r2SCAN+rVV10 predicts that a (112̄1)-oriented surface of YMgGa (P6̄2m) has a surface energy of 1.34 J/m². r2SCAN predicts that the (102) surface of VFeAs2 (Pmc21) has a surface energy of 1.17 J/m². r2SCAN+rVV10 predicts that a (112̄0)-oriented surface of Ta₃Te₄ (P6₃/m) has a surface energy of 0.77 J/m². r2SCAN gives a (310)-oriented surface of Fe₅Co₄ (I4/mmm) a surface energy of 2.87 J/m². PBEsol predicts that a (150)-oriented surface of NbMoB (Cmcm) has a surface energy of 3.29 J/m². r2SCAN+rVV10 predicts that the (110) surface of HfTa2C (Cmmm) has a surface energy of 3.14 J/m². r2SCAN predicts that the (100) surface of Zr3Zn3C (Fd-3m) has a surface energy of 2.10 J/m². r2SCAN predicts that a (100)-oriented surface of NaAg₈Al₄ (I4/mmm) has a surface energy of 0.99 J/m². r2SCAN predicts that a (103)-oriented surface of ordered ZnGe₀.₁₂₅Si₀.₈₇₅Sb₂ (I4̄) (remark: may be polar) has a surface energy of 0.67 J/m². r2SCAN gives a (101)-oriented surface of ThGe₂ (Cmmm) a surface energy of 1.09 J/m². r2SCAN gives the (11-1) surface of W3I7 (C2/c) (remark: may be polar) a surface energy of 0.12 J/m². r2SCAN predicts that the (110) surface of CsScO2 (Fd-3m) (remark: perhaps lowered by a distortion) has a surface energy of 0.77 J/m². r2SCAN gives a (112̄1)-oriented surface of Ba₂Zn₆Ge₃ (P6̄2m) a surface energy of 0.70 J/m². r2SCAN predicts that the (11-20) surface of Hf2Mn3Ge (P63/mmc) has a surface energy of 1.86 J/m². r2SCAN predicts that a (101̄1)-oriented surface of Ba₃AgN (P6₃/mmc) has a surface energy of 0.30 J/m². r2SCAN predicts that a (201̄)-oriented surface of Sc₁₆Co₂₄Ir₇Pd (C2/m) has a surface energy of 1.94 J/m². r2SCAN predicts that a (112̄)-oriented surface of Ca₁₁Fe₂N₁₀ (Cm) (remark: may be polar) has a surface energy of 0.87 J/m². r2SCAN predicts that a (112̄)-oriented surface of Zr₂NiGa₃ (Cm) (no spin) has a surface energy of 1.61 J/m². r2SCAN gives a (010)-oriented surface of Tb₂FeC₄ (Ibam) a surface energy of 0.97 J/m². r2SCAN+rVV10 gives a (210)-oriented surface of ScAsTe (Pnma) a surface energy of 0.86 J/m². r2SCAN+U gives the (110) surface of CoMn2O4 (I41/amd) a surface energy of 1.30 J/m². r2SCAN predicts that the (101) surface of CaZnGa3 (I4mm) has a surface energy of 0.97 J/m². r2SCAN+rVV10 gives a (110)-oriented surface of KLaMo₂O₈ (C2/m) (another cut) a surface energy of 0.66 J/m². r2SCAN gives the (111) surface of W31In (Fm-3m) a surface energy of 3.48 J/m².